bare (001) surface of monoclinic HfO$_2$, reacted AlEt3 (split into C4H10Al (on Hf and O) and C2H5 (on Hf)), coverage 0.95 per nm²; r2SCAN on r2SCAN+rVV10 geometries (remark: the surface is metastable, as it has a lower form; other products may be lower); change in the vacuum energy level from the adsorbate-free to the adsorbate-covered surface: -0.23 eV